Calculated properties

Crystal & Symmetry & Functional & Result \\
\hline
Rb2KGa3F12 & R-3m & DFT (r2SCAN) & Vzz at the Rb nucleus -2.55 ×10²¹ V/m²; Rb-site field-gradient asymmetry parameter 0.00; size of the Rb NMR quadrupolar coupling CQ 8.24 MHz; highest NQR transition frequency for Rb 4.12 MHz; Vzz at the K nucleus 2.34 ×10²¹ V/m²; K-site field-gradient asymmetry parameter 0.00 \\
TbNiZn & P-62m & DFT (r2SCAN) & Vzz at the Zn nucleus 1.66 ×10²¹ V/m²; Zn-site field-gradient asymmetry parameter 0.94; size of the Zn NMR quadrupolar coupling CQ 4.88 MHz; highest NQR transition frequency for Zn 1.30 MHz \\
HfVAl2 & P4/mmm & DFT (r2SCAN) & Vzz at the Hf nucleus 10.3 ×10²¹ V/m²; Hf-site field-gradient asymmetry parameter 0.00; size of the Hf NMR quadrupolar coupling CQ 837 MHz; highest NQR transition frequency for Hf 179 MHz; Vzz at the V nucleus 2.40 ×10²¹ V/m²; V-site field-gradient asymmetry parameter 0.00 \\
Sc4SnBiN2 & P-6m2 & DFT (r2SCAN) & Vzz at the N nucleus 0.12 ×10²¹ V/m²; N-site field-gradient asymmetry parameter 0.00; size of the N NMR quadrupolar coupling CQ 0.059 MHz; highest NQR transition frequency for N 0.044 MHz \\
LaCoZn & C2/m & DFT (r2SCAN) & Vzz at the La nucleus 3.98 ×10²¹ V/m²; La-site field-gradient asymmetry parameter 0.13; size of the La NMR quadrupolar coupling CQ 19.8 MHz; highest NQR transition frequency for La 4.24 MHz; Vzz at the Co nucleus 4.96 ×10²¹ V/m²; Co-site field-gradient asymmetry parameter 0.39 \\
Sn4AsSe6 & Cc & r²SCAN+rVV10 & Vzz at the As nucleus -14.5 ×10²¹ V/m²; As-site field-gradient asymmetry parameter 0.35; size of the As NMR quadrupolar coupling CQ 109 MHz; highest NQR transition frequency for As 55.7 MHz \\
RbAgThTe3 & Cmcm & r²SCAN+rVV10 & Vzz at the Rb nucleus -0.28 ×10²¹ V/m²; Rb-site field-gradient asymmetry parameter 0.80; size of the Rb NMR quadrupolar coupling CQ 0.917 MHz; highest NQR transition frequency for Rb 0.506 MHz; Vzz at the Ag nucleus -1.42 ×10²¹ V/m²; Ag-site field-gradient asymmetry parameter 0.12 \\
CaAl2Sn2 & P-3m1 & DFT (r2SCAN) & Vzz at the Ca nucleus 0.23 ×10²¹ V/m²; Ca-site field-gradient asymmetry parameter 0.00; size of the Ca NMR quadrupolar coupling CQ 0.229 MHz; highest NQR transition frequency for Ca 0.049 MHz; Vzz at the Al nucleus 0.24 ×10²¹ V/m²; Al-site field-gradient asymmetry parameter 0.00 \\
BaPd2In & P6_3/mmc & DFT (r2SCAN) & Vzz at the Ba nucleus -14.1 ×10²¹ V/m²; Ba-site field-gradient asymmetry parameter 0.00; size of the Ba NMR quadrupolar coupling CQ 80.3 MHz; highest NQR transition frequency for Ba 40.1 MHz; Vzz at the Pd nucleus 9.07 ×10²¹ V/m²; Pd-site field-gradient asymmetry parameter 0.00 \\
FrCl5 & C2/m & r²SCAN+rVV10 & Vzz at the Fr nucleus 4.93 ×10²¹ V/m²; Fr-site field-gradient asymmetry parameter 0.20 \\
CsLiZrS3 & Cmcm & DFT (r2SCAN) & Vzz at the Cs nucleus 9.98 ×10²¹ V/m²; Cs-site field-gradient asymmetry parameter 0.30; size of the Cs NMR quadrupolar coupling CQ 0.828 MHz; highest NQR transition frequency for Cs 0.176 MHz; Vzz at the Li nucleus -0.029 ×10²¹ V/m²; Li-site field-gradient asymmetry parameter 0.75 \\
Nd3S2Br5 & Pnma & r²SCAN+rVV10 & Vzz at the S nucleus 1.56 ×10²¹ V/m²; S-site field-gradient asymmetry parameter 0.44; size of the S NMR quadrupolar coupling CQ 2.62 MHz; highest NQR transition frequency for S 1.35 MHz \\
Ra3TcO6 & C2/m & DFT (r2SCAN) & Vzz at the Tc nucleus 8.43 ×10²¹ V/m²; Tc-site field-gradient asymmetry parameter 0.10; size of the Tc NMR quadrupolar coupling CQ 26.3 MHz; highest NQR transition frequency for Tc 4.38 MHz \\
YbPt3Ga2 & P6/mmm & DFT (r2SCAN) & Vzz at the Ga nucleus -7.80 ×10²¹ V/m²; Ga-site field-gradient asymmetry parameter 0.00; size of the Ga NMR quadrupolar coupling CQ 32.3 MHz; highest NQR transition frequency for Ga 16.1 MHz \\
Mg4Ir2Au & I4/mmm & DFT (r2SCAN) & Vzz at the Mg nucleus 2.86 ×10²¹ V/m²; Mg-site field-gradient asymmetry parameter 0.61; size of the Mg NMR quadrupolar coupling CQ 13.7 MHz; highest NQR transition frequency for Mg 3.88 MHz \\
Cr3Sb(PO4)4 & Pm & r²SCAN+U & Vzz at the Sb nucleus -11.4 ×10²¹ V/m²; Sb-site field-gradient asymmetry parameter 0.26; size of the Sb NMR quadrupolar coupling CQ 150 MHz; highest NQR transition frequency for Sb 44.3 MHz \\
Zr9Cu2P4 & P4/mbm & DFT (r2SCAN) & Vzz at the Cu nucleus 1.73 ×10²¹ V/m²; Cu-site field-gradient asymmetry parameter 0.96; size of the Cu NMR quadrupolar coupling CQ 9.22 MHz; highest NQR transition frequency for Cu 5.27 MHz; Vzz at the P nucleus -1.07 ×10²¹ V/m²; P-site field-gradient asymmetry parameter 0.94 \\
Ti2MnFe3 & R-3m & DFT (r2SCAN) & Vzz at the Ti nucleus 0.73 ×10²¹ V/m²; Ti-site field-gradient asymmetry parameter 0.00; size of the Ti NMR quadrupolar coupling CQ 4.38 MHz; highest NQR transition frequency for Ti 0.938 MHz; Vzz at the Mn nucleus -5.82 ×10²¹ V/m²; Mn-site field-gradient asymmetry parameter 0.00 \\
Hf2TiNi4Ge4 & Immm & DFT (r2SCAN) & Vzz at the Hf nucleus -10.6 ×10²¹ V/m²; Hf-site field-gradient asymmetry parameter 0.79; size of the Hf NMR quadrupolar coupling CQ 866 MHz; highest NQR transition frequency for Hf 173 MHz; Vzz at the Ti nucleus -1.03 ×10²¹ V/m²; Ti-site field-gradient asymmetry parameter 0.65 \\
CH5ClNO3PZn & P21/c & r²SCAN+rVV10 & Vzz at the N nucleus 2.27 ×10²¹ V/m²; N-site field-gradient asymmetry parameter 0.43; size of the N NMR quadrupolar coupling CQ 1.12 MHz; highest NQR transition frequency for N 0.961 MHz; Vzz at the Zn nucleus 2.10 ×10²¹ V/m²; Zn-site field-gradient asymmetry parameter 0.80 \\
RbCoC4O4 & C2/c & DFT (r2SCAN) & Vzz at the Rb nucleus 3.50 ×10²¹ V/m²; Rb-site field-gradient asymmetry parameter 0.63; size of the Rb NMR quadrupolar coupling CQ 11.3 MHz; highest NQR transition frequency for Rb 6.01 MHz; Vzz at the Co nucleus 0.84 ×10²¹ V/m²; Co-site field-gradient asymmetry parameter 0.56 \\
CaSnO3 & R-3c & DFT (r2SCAN) & Vzz at the Ca nucleus 4.61 ×10²¹ V/m²; Ca-site field-gradient asymmetry parameter 0.00; size of the Ca NMR quadrupolar coupling CQ 4.55 MHz; highest NQR transition frequency for Ca 0.975 MHz; Vzz at the Sn nucleus 1.95 ×10²¹ V/m²; Sn-site field-gradient asymmetry parameter 0.00 \\
CaMgAgGe2 & I-4m2 & DFT (r2SCAN) & Vzz at the Ca nucleus 0.62 ×10²¹ V/m²; Ca-site field-gradient asymmetry parameter 0.00; size of the Ca NMR quadrupolar coupling CQ 0.608 MHz; highest NQR transition frequency for Ca 0.130 MHz; Vzz at the Mg nucleus -0.84 ×10²¹ V/m²; Mg-site field-gradient asymmetry parameter 0.00 \\
Na3NpSn2Te6 & C2/m & r²SCAN+rVV10 & Vzz at the Sn nucleus -0.79 ×10²¹ V/m²; Sn-site field-gradient asymmetry parameter 0.24 \\